Simulation summary

crystal; system; method; remark; P dopant offset from the lattice site at q = +7 [Å]
rutile TiO₂; P_O; DD-RSH-CAM; this charge state isn't settled; 1.68